transition-state theory on optB88-vdW//r2SCAN+rVV10 gives the reaction Mo(NMe2)4 → Mo(NMe2)3* + NMe2* (Mo(NMe2)4 = tetrakis(dimethylamido)molybdenum) at a full inhibitor layer of (dimethylamino)trimethylsilane (bound by SiMe3(NMe2) → SiC5H14N* + ½ H2; 2.0 per nm²), less one molecule per cell, on bare W(110) (1.48 nm² cell, gas at 10 Pa) (remark: not checked against measurements; with estimated vibrations) an Arrhenius activation energy at 250 °C, relative to the adsorbed state of 0.79 eV, a log10[k(250 °C)/s⁻¹] for the adsorbed precursor state reacting of 5.5, a log10 of the reverse rate constant in s⁻¹ at 250 °C of 8.4 and a log10 of the site-normalised forward rate (s⁻¹) at 250 °C, reverse step neglected of 4.1.

transition-state theory on r2SCAN+rVV10 gives the reaction O-H* + Si(nBu)(OH)3 → O-Si(nBu)(OH)2* + H2O (Si(nBu)(OH)3 = butyltrihydroxysilane) on methylated a-SiO2 (SiOCH model) with 2.8 Si-CH3 and 1.4 OH per nm² (1.45 nm² supercell, gas pressure 10 Pa) (remark: this method missed its lab check on sticking probabilities; one patch of a glass that a learned potential made; the slab may have a lower form; with estimated vibrations) an Arrhenius activation energy at 250 °C, relative to the adsorbed state of 1.31 eV, a lg(A/s⁻¹) for the forward reaction of the adsorbed reactant, T = 250 °C of 12.5, a log10[k(250 °C)/s⁻¹] for the adsorbed precursor state reacting of -0.1, a log10 of the reverse rate constant in s⁻¹ at 250 °C of 3.2 and a log10 of the reaction probability at 250 °C of -10.2.